{"formula": "ordered Al0.25In0.75O", "sg": "Amm2, no. 38", "xc": "DFT (PBEsol)", "calculated band gap [eV]": 1.2}
{"formula": "MgTi4N5", "sg": "Immm, no. 71", "xc": "HISS", "calculated band gap [eV]": 0.0}
{"formula": "ordered Hf0.5Ti0.5Ag", "sg": "P4mm, no. 99", "case": "(110) facet, film thickness 9.4 Å", "xc": "optB86b-vdW", "calculated band gap [eV]": 0.0}
{"formula": "ordered CsYS1.5Te0.5", "sg": "P3m1, no. 156", "case": "(11-20) facet, film thickness 10.3 Å", "xc": "HSE06 hybrid DFT", "calculated band gap [eV]": 2.4}